V3N2 [P63/mmc] by r²SCAN => formation enthalpy -1.05 eV per atom
In3Hf2Mg3 [Pmmm, orthorhombic] by r²SCAN => formation enthalpy -0.19 eV per atom
Ta2CuTe4 [C2/m, monoclinic] by r²SCAN => formation enthalpy -0.28 eV per atom
Cu3BaSb2 [C2/m, monoclinic] by r²SCAN => formation enthalpy -0.41 eV per atom